DFT results

compound  space group  system  method  remark  result
rhombohedral perovskite cesium germanium trichloride (112̄0) surface  -  slab thickness = 3.9 Å  r2SCAN  -  mean nearest-neighbour (NN) spacing 2.573 Å; slab thickness between the outermost nuclei 3.364 Å; minimum interatomic distance 2.333 Å
TiMoS₄  Pm, no. 6  two-dimensional crystal, number of layers: 1  PBE+D3(BJ)  -  mean nearest-neighbour (NN) spacing 2.404 Å; thickness between the outermost atoms 3.089 Å; lattice parameter a 3.199 Å; b 5.639 Å
Al2AsP  Pmc21  (010) surface, 13.6 Å film  PBE+D3(BJ)  doubtful: it includes the strain energy of another functional's geometry  E_surf 0.93 J m⁻²
IrCo₂NiSi₄  Pm, no. 6  Fe_Co (site 1 of 2), 1 in every 8 substituted  r2SCAN  doubtful: it includes the strain energy of another functional's geometry  energy of substitution 0.58 eV
SnSi₂ (110) surface  I4₁/amd, no. 141  slab thickness = 5.2 Å  r2SCAN  doubtful: it includes the strain energy of another functional's geometry  E_surf 1.00 J m⁻²
ordered Sn₀.₅Ge₀.₂₅Si₀.₂₅  -  (010) thin film, thickness ≈ 8 Å, indices referred to the ordered cell  r2SCAN  doubtful  average DOS within approximately ±0.2 eV of the Fermi level 0.447 states/eV per atom
HfTiSi2  Pmc21  (010) surface, 10.2 Å film  vdW-DF-cx  -  calculated energy band gap 0.00 eV
LaIr3B2  P6/mmm  -  PBEsol  -  average DOS within approximately ±0.4 eV of the Fermi level 0.386 states/eV per atom
ordered CdS₀.₅Se₀.₅  P1, no. 1  P_S (site 1 of 3), 1 in every 6 substituted  SevenNet-l3i5 (machine-learned potential)  -  energy of substitution 1.58 eV
Nb₂VN₃ (100) surface  Pmn2₁, no. 31  slab thickness = 5.8 Å  PET-MAD-S 1.6 (machine-learned potential)  -  E_surf 3.19 J m⁻²
La2AlGaO6  R-3  -  PBEsol  -  m_e* 1.85 mₑ
SbTe₂  P3̄m1, no. 164  neutral V_Sb, 27 atoms per supercell  WC  -  average DOS within approximately ±0.4 eV of the Fermi level 0.648 states/eV per atom
C54 titanium disilicide (100) surface  -  slab thickness = 7.1 Å  PBEsol  -  mean nearest-neighbour (NN) spacing 2.457 Å; slab thickness between the outermost nuclei 5.894 Å; minimum interatomic distance 2.403 Å
GaAl7As4Sb4  Cm  -  PET-MAD-S 1.6 (machine-learned potential)  -  K_0 59 GPa
α-silicon nitride  -  C_N (site 4 of 4), 1 in every 16 substituted  PBE  -  energy of substitution 3.68 eV
TiIrSi₂ (010) surface  Pmc2₁, no. 26  slab thickness = 9.3 Å  vdW-DF-cx  -  WF 4.63 eV